DFT results

Formula	Case	Method	Remark	¹⁷O NQCC [MHz]	N↑ − N↓ in the atom's Voronoi cell [electrons]
alpha-Al₂O₃	vacancy–C defect pair (VAl–CAl), charge 0, spin 1, about C1 symmetry, nucleus: O with 4 Al at 1.86 to 2.04 Å, 9.98 Å from the atom with the most spin	r²SCAN on HSE06 geometries	the ground state is unsure	3.02	0.129